crystal & space group & theory & result & experiment \\
\hline
VK$_2$RbO$_4$ & I$\bar{4}$2m, #121 & r2SCAN meta-GGA & per-atom electron population of the occupied Rb(4p) states 6.0; mean energy of the filled rubidium 4p states measured from the valence band edge -9.69 eV; per-atom electron population of the occupied K(3p) states 6.0; mean energy of the filled potassium 3p states measured from the valence band edge -11.68 eV; per-atom electron population of the occupied V(3d) states 3.0; mean energy of the filled vanadium 3d states measured from the valence band edge -2.38 eV & - \\
TiTaMo & Cmcm & r2SCAN meta-GGA & absolute value of the nuclear quadrupole coupling constant of tantalum 482 MHz; maximum tantalum nuclear quadrupole resonance (NQR) frequency 102 MHz; principal EFG component V$_{zz}$ at the Mo site 2.23 ×10²¹ V/m²; molybdenum electric field gradient (EFG) asymmetry parameter 0.16; absolute value of the nuclear quadrupole coupling constant of molybdenum 1.19 MHz; maximum molybdenum nuclear quadrupole resonance (NQR) frequency 0.354 MHz & - \\
Ca$_{2}$Pt$_{3}$InSi$_{4}$ & P$\bar{4}$m2 & r2SCAN meta-GGA & N(E$_{F}$) with SOC 0.35 per eV per atom & - \\
MnFe5Rh6 & Cmmm & r2SCAN meta-GGA & Drude plasma frequency 4.93 eV; rms Fermi velocity ⟨v_F²⟩^(1/2) 4.63 ×10⁵ m/s; ρλ 14.2 ×10⁻¹⁶ Ω m²; ω$_{p}$,min 4.80 eV; maximum Drude plasma frequency 5.09 eV; electrical resistivity times electron mean free path (ρ·λ) for transport along the best axis 12.2 ×10⁻¹⁶ Ω m² & - \\
Cs2U3TaO12 & C2/m & r²SCAN+U shifted to the HSE06 gap & direct absorption edge (α = 1 μm⁻¹) 4.21 eV; calculated absorption onset relative to the band gap 1.35 eV; direct absorption edge (α = 10 μm⁻¹) 4.43 eV; direct contribution to the absorption coefficient at 589 nm 0.00 per μm; η$_{max}$ of an ideal 0.5 μm thick solar cell (direct transitions only) 1.0 % & - \\
K$_{2}$NbCl$_{6}$ & P4/mnc & r²SCAN+rVV10 & enthalpy of formation -1.97 eV per atom & K2NbCl6 (Fm-3m): formation enthalpy = -1594 kJ/mol, or -1.836 eV/atom \\
MgCdSn2P4 & I-4 & HSE06 hybrid DFT & calculated bandgap 1.72 eV & - \\
Sc$_{3}$InSe & P2$_{1}$/m & r2SCAN meta-GGA & ρλ figure of merit along the worst transport axis 72.5 ×10⁻¹⁶ Ω m² & - \\
La$_{2}$Zn$_{3}$In & Fmmm & r2SCAN meta-GGA & Drude plasma frequency 2.77 eV; rms Fermi velocity ⟨v_F²⟩^(1/2) 3.36 ×10⁵ m/s; ρλ 23.6 ×10⁻¹⁶ Ω m²; ω$_{p}$,min 2.66 eV; maximum Drude plasma frequency 2.91 eV; electrical resistivity times electron mean free path (ρ·λ) for transport along the best axis 20.7 ×10⁻¹⁶ Ω m² & - \\
VCoNiPt & Pmmm & r2SCAN meta-GGA & ρλ figure of merit along the worst transport axis 12.3 ×10⁻¹⁶ Ω m²; spin polarization of the current 55 % & - \\
PrAgAl$_{2}$ & R$\bar{3}$m & r2SCAN meta-GGA & imaginary part of the interband dielectric function at 0.5 eV 84; imaginary part of the interband dielectric function at 0.75 eV 43; imaginary part of the interband dielectric function at 1 eV 25; imaginary part of the interband dielectric function at 1.25 eV 21; imaginary part of the interband dielectric function at 1.5 eV 20; imaginary part of the interband dielectric function at 2 eV 22 & - \\
PSeCl$_{9}$ & Ima2 & r²SCAN+rVV10 & avg. Bader charge (P) 2.95 e; avg. Bader charge (Se) 1.30 e; avg. Bader charge (Cl) -0.47 e & - \\
Ba$_{2}$AuAl$_{4}$Si$_{3}$ & P$\bar{4}$m2 & r2SCAN meta-GGA & density of states at the Fermi level 0.27 per eV per atom & - \\
BaGa$_{4}$O$_{7}$ & Pmn2$_{1}$ & r2SCAN meta-GGA & B/G ratio 1.53; longitudinal wave speed c$_{L}$ 3.90 km/s; transverse elastic wave velocity v$_{t}$ 2.30 km/s; average speed of sound 2.55 km/s; θ$_{D}$ 313 K; minimum lattice thermal conductivity κ$_{min}$ 0.80 W/(m K) & - \\
Ca$_{2}$Bi & I4/mmm & r²SCAN+rVV10 & enthalpy of formation -0.94 eV per atom & - \\
Na$_{2}$SrOsO$_{6}$ & P2$_{1}$/c & r2SCAN meta-GGA & out-of-plane hole effective mass (⊥ ab) 3.5 m_0; effective mass of holes in the b direction 17 m_0; m$_{h}$* along a 22 m_0 & - \\
La$_{2}$CuSn & P2$_{1}$/m & r2SCAN meta-GGA & 5d-projected local density of states at the Fermi level per eV per lanthanum atom 0.78; 4f-projected local density of states at the Fermi level per eV per lanthanum atom 0.065; 3d-projected local density of states at the Fermi level per eV per copper atom 0.053; 5s-projected local density of states at the Fermi level per eV per tin atom 0.018; 5p-projected local density of states at the Fermi level per eV per tin atom 0.28 & - \\
SrSbS3 & Pnma & r2SCAN meta-GGA & real part ε$_{1}$ of the complex permittivity for 633 nm light 5.5; imaginary part of the relative permittivity at 633 nm 7.6 & - \\
Sr$_{2}$NiRuGa$_{6}$ & C2/m & r2SCAN meta-GGA & enthalpy of formation -0.44 eV per atom & - \\
MnIrGe & P-62m & r2SCAN meta-GGA & V/N 15.0 Å³/atom & - \\
NaTlBeCl$_{4}$ & P2$_{1}$/m & r²SCAN shifted to the HSE06 gap + spin-orbit coupling & refractive index n at 8° from [100] (λ = 589 nm) 1.82; refractive index n along [010] at λ = 589 nm 1.84; refractive index at 589 nm nearly normal to the ab plane 1.87 & - \\
LiPbSb & P4/nmm & r²SCAN+rVV10 & enthalpy of formation -0.36 eV per atom & - \\
MnAlF$_{5}$ & Cmcm & GW (G0W0 from r²SCAN) & calculated E$_{g}$ (direct) 8.64 eV; calculated E$_{g}$ (with SOC) 8.64 eV; renormalisation factor Z at the valence-band maximum 0.80; quasiparticle weight at the conduction band minimum 0.85 & - \\
TiBr$_{2}$ & P$\bar{3}$m1 & r²SCAN+U+rVV10 & absolute value of the nuclear quadrupole coupling constant of bromine 6.74 MHz; maximum bromine nuclear quadrupole resonance (NQR) frequency 3.88 MHz & - \\